r2SCAN run on LiCeZnAs2 (P3m1, trigonal) finished: hole effective mass in the ab plane = 40 mₑ